First-principles data

| Formula | Space group | Case | Functional | Remark | Result | measured |
|---|---|---|---|---|---|---|
| Fe4Y2Si3Ge | Amm2 | (001) in-plane biaxial strain of +2.4% | PET-OMat-S (machine-learned potential) | - | lowest optical phonon at the zone centre (negative if imaginary) 109.4 cm⁻¹ | - |
| YRu2GeSi | I4mm | +2% biaxial strain in the (001) plane | PBEsol | - | lowest optical phonon at the zone centre (negative if imaginary) 124.9 cm⁻¹ | - |
| Bi4Ga4CdTe | R3m | (11-20) in-plane biaxial strain of +3% | PET-OMat-S+D3(BJ) (machine-learned potential) | without LO-TO splitting | highest zone-center phonon frequency 178 cm⁻¹ | - |
| SrHOBr | P6_3mc | - | LDA | - | hole mass (harmonic mean over directions) 1.246 m_e | - |
| Na2FrAsO4 | I-42m | - | PBEsol | - | bulk modulus 43 GPa | - |
| ZnZrSc2 | P4/mmm | - | HSE06 | - | elastic constant C33 112.8 GPa; elastic constant C44 73.30 GPa; Poisson's ratio (Hill average) 0.230; longitudinal speed of sound in a polycrystal 5.462 km/s; transverse speed of sound in a polycrystal 3.236 km/s; elastic Debye temperature 383.5 K | - |
| NbAgSe3 | Cmcm | - | HSEsol | - | density of states within about 0.2 eV of the Fermi level 0.033 states/eV per atom | - |
| Al2Pd | Fm-3m | (001) in-plane biaxial strain of +2.4% | PBEsol | - | lowest optical phonon at the zone centre (negative if imaginary) 229.2 cm⁻¹ | - |
| ZrKCsF6 | P312 | - | PBEsol | - | calculated smallest direct gap 6.978 eV | - |
| La2C | P-3m1 | - | r2SCAN | - | resistivity from phonons at 300 K (in the basal plane) 49.50 μΩ cm; resistivity from phonons at 300 K (along c) 56.32 μΩ cm; electron-phonon coupling constant λ 0.406; electrons' mean free path at 300 K 5.470 nm | - |
| CoIrRuNb | Pmmm | (001) in-plane biaxial strain of +0.8% | PBEsol | - | density of states within about 0.2 eV of the Fermi level 0.831 states/eV per atom; mean Fermi velocity 4.152 10⁵ m/s; energy relative to the unstrained cell 2.461 meV/atom; mean in-plane stress, positive in tension 3.543 GPa | - |
| ZnHgMg2S4 | R3m | - | PET-MAD-S 1.6 (machine-learned potential) | - | formation energy -1.13 eV per atom | - |
| β-Zn2P2O7 | C2/m | - | HSE06+BSE | - | binding energy of the lowest direct exciton 0.794 eV; refractive index at 589 nm with excitons 1.732 | - |
| Sn6Cu3NiCo2 | R-3 | at p = 4 GPa | r2SCAN+SOC | - | density of states within about 0.4 eV of the Fermi level 0.507 states/eV per atom | - |
| Au2Pt3 | P-3m1 | (11-20) in-plane biaxial strain of +2% | HSE06 | - | calculated band gap 0.00 eV | - |
| Al2PSb | R3m | at 4 GPa | revM06 | - | calculated band gap 2.21 eV | - |
| Zn2PdMo | P4/mmm | - | r2SCAN | - | resistivity at 300 K 15.2 μΩ cm | - |
| BaCu4As2 | Cmmm | at 5 GPa | PET-OMAD-S (machine-learned potential) | - | lowest optical phonon at the zone centre (negative if imaginary) 33.47 cm⁻¹ | - |
| Ga3InSbAs3 | Pm | - | r2SCAN | - | volume 25.6 Å³ per atom | - |
| Pb2Cs2BrCl5 | Cm | - | HSE06 | - | highest zone-centre vibration of the computed cell 217.9 cm⁻¹; energy of mixing from CsPbBr3 and CsPbCl3 in the Cmcm structure 0.166 meV/atom | - |
| NaGeSb | P6_3mc | - | HSE06 | - | mean electron effective mass 0.23 electron masses | - |
| W3Ta | Ama2 | - | PBEsol | - | resistivity at 300 K 30.5 μΩ cm | - |
| BaO2 | Cmcm | -1.2% uniaxial strain along [010] | LDA | - | mean electronic relative permittivity 3.213; long-wavelength refractive index (mean over directions) 1.792 | unstrained BaO2 (I4/mmm): refractive index 1.775 (at 589 nm, middle principal value) |
| Ba4P2IBr | P2/m | - | PET-MAD-S 1.6 (machine-learned potential) | - | lowest optical phonon at the zone centre (negative if imaginary) 43.32 cm⁻¹ | - |
| Cu2AgFrSe2 | C2/m | - | r2SCAN+D3(BJ) | - | formation energy -0.44 eV per atom | - |
| ScGa2AlN4 | Cmmm | +1% biaxial strain in the (010) plane | PBEsol | without LO-TO splitting | highest zone-center phonon frequency 675 cm⁻¹ | - |
| WTa5 | P-3m1 | at p = 8 GPa | EAM (force field) | - | volume 17.0 Å³ per atom | - |
| Zn2Ni3CoSc6 | I4mm | (001) in-plane biaxial strain of +1.6%, no out-of-plane cell relaxation | HSE06 | - | density of states within about 0.4 eV of the Fermi level 0.502 states/eV per atom; energy relative to the unstrained cell 6.256 meV/atom; mean in-plane stress, positive in tension 3.678 GPa | - |
| CeRb2CsCl6 | R3 | - | PBEsol | - | formation energy -2.13 eV per atom | - |
| AlGaVTi | Pmmm | - | WC | - | density of states within about 0.2 eV of the Fermi level 0.700 states/eV per atom; mean Fermi velocity 3.898 10⁵ m/s | - |
| KSnH | P21/m | - | PET-MAD-S 1.6 (machine-learned potential) | - | volume 27.6 Å³ per atom | - |
| InCu2Ca | Pmma | - | SevenNet-l3i5 (machine-learned potential) | - | bulk modulus 59 GPa | - |